Computed values

With ωB97M-V/SMD//B3LYP-D4, we obtain for the second transition state in the aqueous cleavage of the Si-O bond of Si(OSiH3)2(CH3)-OSiH3 (a cluster model of a low-k organosilicate) by HF2⁻ (3 further explicit waters, etchant at 1 mol/L, associative path; at this point: Si-O breaks and H transfer) a Si–O(leaving group) Wiberg bond index of 0.27, an intrinsic atomic orbital (IAO) charge on the Si center of 1.82 e and a net atomic charge of the leaving O from IAO population analysis of -0.90 e.
Calculations on the second transition state in the aqueous cleavage of the Si-O bond of Si(OSiH3)(OH)2-OSiH3 (a cluster model of SiO2) by H2O2 (keeping its O-O bond) (3 further explicit waters, etchant at 1 mol/L, associative path; at this point: H transfer) with ωB97M-V/SMD//B3LYP-D4 yield a Si–O(leaving group) Wiberg bond index of 0.43, an intrinsic atomic orbital (IAO) charge on the Si center of 1.86 e and a net atomic charge of the leaving O from IAO population analysis of -0.89 e.